Simulation summary

I4/mmm Ca4P2O(001) on R3m Ga3PO7(11-20)
functional: r2SCAN+rVV10 with HSE06 band edges
valence offset (film less substrate): 4.10 eV
conduction offset (film less substrate): 0.67 eV

LaOF(101)/body-centered cubic W(110) junction
functional: r2SCAN+rVV10
remark: an idealized interface; this method failed its lab check
inverse interface capacitance with frozen ions: -1.8 m²/F
added equivalent oxide thickness with frozen ions: -0.6 Å

Cmcm Gd3NbO7(100) on Fd-3m La2Hf2O7(110)
functional: r2SCAN+rVV10
work of separation: 1.90 J/m²
shortest distance across: 2.13 Å
interface dipole: -0.98 eV

NiSi2(111)/ThS2(001) contact
functional: r2SCAN+rVV10 with HSE06 band edges
remark: this method failed a lab check: a barrier's change between two metals on one substrate
electron barrier: 0.28 eV
hole barrier: 1.37 eV

Cu2CdSnTe4(001)/Mg2Ge(110) junction
functional: r2SCAN+rVV10
work of separation: 0.81 J/m²
shortest distance across: 2.37 Å
interface dipole: 0.52 eV

β-(AlxGa1−x)2O3 (x = 0.625)/β-(AlxGa1−x)2O3 (x = 0.375) on a (−201) β-Al1.25In0.25Ga0.5O3 substrate
functional: a dielectric-dependent hybrid+SOC
remark: this method failed a lab check: barrier for holes
hole barrier from the first layer into the second: -0.159 eV

cubic TaN(100)/Sc4C3(100) junction
functional: r2SCAN+rVV10
shortest distance across: 2.02 Å

InP/In0.875Ga0.125P0.75Sb0.25 on a (001) InAs substrate
functional: HSE06+SOC
hole barrier from the first layer into the second: -0.342 eV
computed first layer's gap: 1.008 eV

Fm-3m PbTe(100) on P-31m CaSb2O6(10-12)
functional: r2SCAN+rVV10 with HSE06 band edges
valence offset (film less substrate): 3.37 eV

Ca3WO6(001)/Li2Se(110) junction
functional: r2SCAN+rVV10
work of separation: 0.96 J/m²
shortest distance across: 1.87 Å
interface dipole: -1.21 eV

interface between Ni3Zn and HfSiO4
functional: r²SCAN
remark: a learned potential made the glass
work function of the parted electrode: 4.233 eV
unrelaxed work of separation: 0.812 J/m²

Ir(001) on B-ended rhenium diboride-type ReB2(0001)
functional: r2SCAN+rVV10
remark: the interface didn't stay intact
work of separation: 4.91 J/m²
work of adhesion (at most twice the metal's surface energy): 4.91 J/m²
contact angle: 68 degrees
spacing: -0.04 Å

H as an interstitial at the interface of SiO2 on Si(001), rough model, 1.69×10¹⁴ per cm²
functional: HSE
remark: another sort of site lies lower; an idealized interface; this method failed its lab check
segregation energy (from the interior of Si): -0.71 eV
potential step from the dopant (rise of SiO2's bands against Si's): 0.01 eV

Y0.7La0.3O1.5/4H-SiC interface
functional: r²SCAN
remark: a learned potential made the glass
insulator density: 5.296 g/cm³
insulator's optical permittivity: 3.873

In0.0625Al0.0625Ga0.875N/GaN on a (0001) GaN substrate
functional: HSE06+SOC
electron barrier from the first layer into the second: 0.096 eV
computed first layer's gap: 3.071 eV
computed second layer's gap: 3.223 eV

interface between La and InGaP2(001)
functional: r2SCAN with HSE06 band edges
remark: this method failed a lab check: a barrier's change between two contacts on one III–V crystal; this method failed a lab check: a barrier's change between two nitrides or other such compounds on Si or Ge
electron barrier: 0.16 eV
hole barrier: 1.57 eV

interface between Zr3Ir and ZrO2
functional: r2SCAN with HSE06 band edges
remark: a learned potential made the glass; doubtful
hole barrier: 4.23 eV

interface between Al and H-terminated diamond(111)
functional: r²SCAN
interface energy: -0.07 J/m²

I222 Ag2BaSnSe4(001) on Pmc21 ScAlN2(110) [wurtzite (10-10)]
functional: r2SCAN+rVV10
work of separation: 0.82 J/m²
shortest distance across: 2.14 Å
interface dipole: 1.21 eV

interface between Zr3Cu4Si2 and ZnTe(001)
functional: r²SCAN
interface energy: 0.57 J/m²

Fe(110) on LiGaO2(010) (β-NaFeO2 structure)
functional: r2SCAN+rVV10 with HSE06 band edges
electron barrier: 1.20 eV

cubic ZnS(111)A/CaCrO4(100) junction
functional: r2SCAN+rVV10
work of separation: 0.61 J/m²
shortest distance across: 2.04 Å
interface dipole: -0.32 eV

Pm-3m ScPt3(110) on Fm-3m CdO(100)
functional: r2SCAN+rVV10 with HSE06 band edges
remark: this method failed a lab check: a barrier's change between two metals on one substrate
electron barrier: -1.10 eV
hole barrier: 1.98 eV

Ru(10-11)/cubic ZnS(110) junction
functional: r2SCAN+rVV10
remark: this method failed a lab check: work of separation
work of separation: 2.40 J/m²

CuCl(110)/Ga2AsP(112) [zincblende (110)] heterojunction, fit 2
functional: HSE
remark: not checked against measurements
valence offset (film less substrate): -0.31 eV
conduction offset (film less substrate): 0.28 eV

SrGa4(101)/Ba2TiO4(010) junction
functional: r2SCAN+rVV10
remark: this method failed a lab check: work of separation
work of separation: 0.72 J/m²

F-43m CdSe(110) on Ia-3d Gd3Ga5O12(110)
functional: r2SCAN+rVV10
work of separation: 1.27 J/m²
shortest distance across: 2.18 Å
interface dipole: 1.62 eV

crystalline Mo3WC4 on amorphous HfSiO4 with 4.5 O/nm² between them
functional: r2SCAN with HSE06 band edges
remark: a learned potential made the glass; doubtful
hole barrier: 4.113 eV

a-SiO2/largely crystalline HfO2 with a layer of (Dy,Y)Ox, Dy:Y = 75:25
functional: r²SCAN
remark: a learned potential made the glass
threshold shift: -0.321 V
added thickness: 2.531 Å
energy per cation from its crystalline oxide: -0.044 eV

F-43m CuBr(100) on F-43m BeTe(100), fit 2
functional: r2SCAN+rVV10
work of separation: 1.35 J/m²
shortest distance across: 2.40 Å
interface dipole: -0.19 eV

interface between ZrVSi and diamond(100)
functional: r²SCAN
interface energy: 3.20 J/m²

In0.6Si0.4O1.7/4H-SiC interface
functional: r2SCAN with hybrid band edges
remark: a learned potential made the glass
hole barrier: 2.494 eV